Crystal	Space group	System	Theory	Remark	Result
LiIr	P-6m2	averaged over orientations, single crystal with fully diffuse surfaces	r2SCAN with spin–orbit coupling + a Boltzmann size-effect model	not checked against measurements; its bulk resistivity comes from a calculation that missed its lab check	line resistivity at 295 K (5 nm CD, aspect ratio 1) 807 μΩ cm; line resistivity at 295 K (10 nm CD, aspect ratio 1) 564 μΩ cm; line resistivity at 295 K (20 nm CD, aspect ratio 1) 444 μΩ cm; line resistivity at 295 K (50 nm CD, aspect ratio 1) 376 μΩ cm
reactant complex of the gas-phase oxidative addition Ir(acac)(CO) + CH3OH → IrH(CH3O)(acac)(CO)	-	singlet; acac: acetylacetonate	PBE0-D3(BJ)//ωB97X-D3(BJ)	not checked against measurements	enthalpy at 298 K with respect to the infinitely separated reactants -132.6 kJ mol⁻¹
gas-phase reaction MoCl₄ + HCOOH → Mo(HCOO)Cl₃ + HCl	-	-	r2SCAN-D4//ωB97X-D3(BJ)	the same calculation in ωB97M-V missed its lab check on activation energies	ΔH‡(298 K) relative to separated reactants on the triplet surface 17.7 kJ mol⁻¹
gas-phase reaction AuMe3(C2Me2) → AuMe3 + butyne	-	C2Me2: 2-butyne, butyne: 2-butyne	PBE0-D3(BJ)	-	reactant Au-C distance to the leaving group 2.374 Å; total WMBO to the leaving ligand 0.29; atoms-in-molecules (AIM) charge on the leaving ligand in the reactant 0.18 e; electronic dissociation energy with fragments kept at their geometries in the reactant 108 kJ mol⁻¹
gas-phase dissociation HfCp(NMe2)⁻ → HfCp + NMe2⁻	-	-	ωB97M-V//ωB97X-D3(BJ)	not checked against measurements	energy of dissociation at 0 K 3.66 eV
amorphous form of AlF₃	-	reaction Al* + 3 F* + 3 Ga(NMe2)3(g) → Al vacancy + Al(NMe2)3(g) + 3 GaF(NMe2)2(g) at a top Al atom (originally bonded to 5 F), 1.39 nm² cell	ωB97M-V//r2SCAN+rVV10	r2SCAN+rVV10 missed its lab check on which materials etch; one site of one small amorphous model	total reaction energy per atom removed 5.19 eV
a-SiO₂ slab with 4.1 surface OH per nm²	-	reaction O-H* + HfCp(NMe2)3 → O-Hf(C5H5)(NMe2)2* + HNMe2 (HfCp(NMe2)3 = (cyclopentadienyl)tris(dimethylamido)hafnium) at a full inhibitor layer of 1,2,4-triazole (bound by triazole + OH* → C2H2N3* + H2O; 3.4 per nm²), less one molecule per cell,, 1.45 nm² cell, gas at 10 Pa	transition-state theory on ωB97M-V//r2SCAN+rVV10	not checked against measurements; from a constrained structure, not a true saddle; one patch of a glass that a learned potential made; the slab has a lower form; with estimated vibrations	log10 of the net rate per site in s⁻¹ at 150 °C, ignoring competing reactions 2.4; log10 of the net rate per site in s⁻¹ at 250 °C, ignoring competing reactions 1.0; log10 of the net rate per site in s⁻¹ at 350 °C, ignoring competing reactions 0.0
(2×1)-reconstructed Si(100) surface with each dimer atom capped by a single F	-	etch step (*Si)2(*SiF)SiF + H2O(g) → (*Si)2SiF(OH) + *SiHF (H2O breaking the Si-Si dimer bond), 1.18 nm² cell	RPBE//r2SCAN+rVV10	not checked against measurements	adsorption energy ΔE_ads of the unreacted species (more negative = more strongly bound) -0.01 eV; product energy minus the sum of the isolated reactant energies -0.52 eV
R3m-phase InGaZnO₄ doped on the In site at Zr/(Zr + In) = 25 at.% (3.1×10²¹ Zr atoms/cm³)	-	crystal with Ga and Zn in separate layers, periodic array of neutral dopants, at the undoped r2SCAN lattice, no spin-orbit coupling	TASK on r2SCAN geometries	not checked against measurements	E_F − E_CBM of the pure host at equal electron concentration with a homogeneous compensating background charge 1.933 eV
gaseous Ni(MeCp)(OH)	-	name: hydroxo(methylcyclopentadienyl)nickel	ωB97M-V//ωB97X-D3(BJ)	not checked against measurements; the double hybrid and the other functionals disagree	vertical electron affinity 0.61 eV; AEA 1.00 eV; anion vertical detachment energy 1.63 eV
ordered Hf₀.₅Zr₀.₅O₂	#7	polar orthorhombic phase, Hf and Zr in alternate (001) planes	r2SCAN	-	highest phonon wavenumber in a supercell of 144 sites, excluding LO-TO splitting 784 cm⁻¹
a single Bi adatom on bare NiSi(010), in the setting Pnma, whose b is the shortest axis	-	including any reaction with the surface	r2SCAN+rVV10	this method missed its lab check; may include a change of the surface itself; it reacts with the surface, and a lower structure may well be missing; the thin slab distorts; the surface is metastable, as it has a lower form	binding energy relative to the free atom (positive = bound) 3.47 eV
bare W(100) slab	-	one impact of a neutral 8 eV He atom, incident along the normal, on a line that passes 1.27 Å from W at the top and 1.01 Å from W 1.5 Å below the top, slab at 0 K, depths below the host's highest atom, negative above it	r2SCAN molecular dynamics	one trajectory, not a mean	substrate kinetic energy E_k at 97.7 fs 0.14 eV
an O vacancy near the interface of amorphous SiO2 on amorphous InGaZnO4	-	0.1 Å into the amorphous SiO2 from interface 2, at a site bonded to 2 In + 1 Si	TASK	one site in one model; a metastable level in HSE06; a nearby site is lower; a lower state of another sort isn't counted; the same calculation in HSE06 missed its lab check	+2/+1 trap level above the valence band edge of amorphous InGaZnO₄ 1.83 eV
monoclinic HfO₂	-	migration of the Ar interstitial, path: the lowest for long-range travel within one plane, charge 0	r2SCAN	not checked against measurements	ΔP_min, lowest principal value of the transition-state elastic dipole tensor less the orientational average of the ground-state one (P > 0 for expansion) -1.5 eV; middle principal value of the elastic dipole difference between the transition state and the orientational average of the ground state, positive for expansion 14.8 eV; highest principal value of the activation elastic dipole tensor (saddle point minus orientation-averaged ground state, positive for expansion) 27.3 eV
EtOH/Ir(111) (clean surface)	-	coverage 0.98 per nm², intact	rev-vdW-DF2	-	shortest interfacial O-Ir bond, adsorbate O to substrate Ir 2.28 Å
isolated neutral Li–Ta atom pair	-	lowest electronic state found, relative to the separate atoms	scalar-relativistic Hartree-Fock	not checked against measurements; lacks spin-orbit coupling, which matters here	pair interaction energy at an interatomic distance of 1.3 Å 10.59 eV; pair interaction energy at an interatomic distance of 1.4 Å 7.503 eV; pair interaction energy at an interatomic distance of 1.5 Å 5.441 eV; pair interaction energy at an interatomic distance of 1.6 Å 3.992 eV; pair interaction energy at an interatomic distance of 1.8 Å 2.102 eV; pair interaction energy at an interatomic distance of 2 Å 0.862 eV
gas-phase silylation reaction SiH₃Cl + SiH₄ → Si₂H₆ + HCl	-	-	r2SCAN-D4//ωB97X-D3(BJ)	not checked against measurements	enthalpy change from reactants to products at 298 K 85.5 kJ mol⁻¹
2H-MoSe₂:Nb (P63/mmc, [Nb] = 5.0×10²⁰ cm⁻³, 3.12% of Mo sites)	-	bulk layered crystal, periodic array of neutral dopants, at the undoped r2SCAN+rVV10 lattice, no spin-orbit coupling	LAK on r2SCAN+rVV10 geometries	not checked against measurements	energy of the conduction valley at 0.25 of the way from K to H relative to the band edge (undoped host) 0.172 eV; change on doping in the energy of the conduction valley at 0.25 of the way from K to H relative to the band edge 0.006 eV; depth of the valence valley at K below the valence band edge (undoped host) 0.315 eV; change on doping in the depth of the valence valley at K below the valence band edge -0.048 eV
Al₂O₃	#167	corundum-type structure, in tension along [10-1-1], other stresses relaxed	PBEsol	the same calculation in r2SCAN missed its lab check	ideal tensile strength σ_ideal at the first Cauchy stress maximum 20.0 GPa
aqueous cleavage of the Si-O bond of Si(OH)-O at a corner of the cube Si8O12, whose other corners bear H (a cluster model of SiO2) by HF	-	3 further explicit waters, etchant at 1 mol/L, associative path	PBE0-D3(BJ)/SMD//B3LYP-D4	this method missed its lab check; in ωB97M-V/SMD it lies below a neighboring minimum, so is no barrier from that side	free energy of the Si–F bond-forming transition state TS1 relative to the isolated reactants at 25 °C 38.6 kJ mol⁻¹
gaseous WF3Cl3⁻	-	doublet, anion of: trichlorotrifluorotungsten	ωB97X-D3(BJ)	-	maximum Cl-W-F angle 180 °; min ∠F-W-F 90 °; maximum bond angle θ(F-W-F) 179 °
reaction Ni(CH2CHCH2)(Cp)* + H* → Ni(Cp)* + CH3CHCH2* on Ni-terminated δ-Ni2Si(100) (axes b < a < c)	-	-	r2SCAN+rVV10//rev-vdW-DF2	the same calculation in rev-vdW-DF2 missed its lab check; only an estimate, as no saddle converged	transition-state energy relative to the separately adsorbed reactants 0.82 eV
gas-phase reaction e + Ru(NH₃) → Ru⁺ + NH₃ + 2e	-	-	CCSD(T)//ωB97X-D3(BJ)	not checked against measurements; a ground state's spin is unsure; an atom's spin-orbit lowering may be too small	thermochemical reaction threshold ΔE(0 K) 7.61 eV
Mg-doped Cu(100) (one substitutional dopant, site 1.8 Å below the surface)	-	-	rev-vdW-DF2	this method missed its lab check on pure metals	substitutional energy of Mg at the Cu site (μ_Mg and μ_Cu from the pure solids) -0.15 eV; energy change on moving the impurity to this site from an equivalent site 5.4 Å below the surface -0.02 eV
MoN	#62	Ni substituting for N, rich limits set by the pure elements or spontaneous vacancies, ignoring other compounds	PBEsol on r2SCAN geometries	not checked against measurements; the perfect host can distort, which makes this less sure	Ni impurity formation energy in the Mo-rich limit, referenced to bulk Ni 2.66 eV; Ni impurity formation energy in the N-rich limit, referenced to bulk Ni 3.73 eV
B in-diffusion at Si-terminated C54 TiSi₂(111)	-	axes a < b < c, 1.5 B atoms/nm², from its most stable site on the surface to that up to 2.15 Å deep	BEEF-vdW on rescaled rev-vdW-DF2 geometries	not checked against measurements; the clean surface is partly reconstructed	overall ΔE‡ (no ZPE correction) 0.90 eV
Co adatom on Si-terminated fluorite CoSi2(311)	-	ideal cut, lowest-energy termination	r2SCAN + transition-state theory with r2SCAN vibrations	this method missed its lab check on pure metals' adatoms; its lowest form is Si vacancy plus Si adatom plus Co adatom; the vibrations may not be converged with the k-points; a lower path may exist; the vibrations' electronic state is unsure; this ideal face wouldn't be stable in equilibrium	log10 of the single-defect diffusivity transverse to [01̄1] in cm² s⁻¹ at 300 °C -16.5; log10(δD_s / cm³ s⁻¹) at 100 °C across [01̄1], stoichiometric crystal -41.2; log10(δD_s / cm³ s⁻¹) at 300 °C across [01̄1], stoichiometric crystal -30.4; log10(δD_s / cm³ s⁻¹) at 400 °C across [01̄1], stoichiometric crystal -27.4
Ti-doped polar orthorhombic ZrO₂ (Pca2₁) with Ti on 6.25% of cation sites	-	clamped to the polar phase's (111) plane at +1% biaxial strain, in its own lowest orientation, one quasi-random Zr30Ti2O64 cell	LDA	not checked against measurements	pseudocubic lattice parameter, shortest axis 5.011 Å; length of the middle pseudocubic axis 5.026 Å; longest pseudocubic lattice parameter 5.228 Å
reaction HI* → H* + I* on Si-terminated TiSi(210) (axes b < c < a)	-	-	harmonic transition-state theory on rev-vdW-DF2	this method missed its lab check on barriers; the saddle is mainly another motion than the bond's breaking	log10 k_fwd (s⁻¹) at 200 °C 11.9; log10 k_fwd (s⁻¹) at 300 °C 12.1; log10 k_fwd (s⁻¹) at 400 °C 12.3; log₁₀(k_−1/s⁻¹), reverse step, per site with θ = 1 for each reacting adsorbate, T = 300 °C 2.5; log10 of the reactive uptake coefficient per gas-surface collision at T = 300 °C 0.0
isolated neutral Fe–Pd atom pair	-	lowest electronic state found, relative to the separate atoms	scalar-relativistic PBE0	not checked against measurements	pair interaction energy at an interatomic distance of 0.7 Å 552.7 eV; pair interaction energy at an interatomic distance of 0.8 Å 316.4 eV; pair interaction energy at an interatomic distance of 0.9 Å 188.9 eV; pair interaction energy at an interatomic distance of 1 Å 115.6 eV; pair interaction energy at an interatomic distance of 1.1 Å 71.94 eV; pair interaction energy at an interatomic distance of 1.2 Å 45.06 eV
hydroxylated wurtzite ZnO(0001) (5.6 bridging OH nm⁻²)	-	reaction O-H* + SiH3(NiPr2) → O-SiH3* + HNiPr2 (first ligand exchange), 1.08 nm² cell	r2SCAN+rVV10	this method missed its lab check on barriers; a barrierless path may exist; other bonds change too; the polar slab has an unscreened field	activation energy from the adsorbed state 0.30 eV; overall energy barrier including desorption (largest rise from any state to a later one) 1.35 eV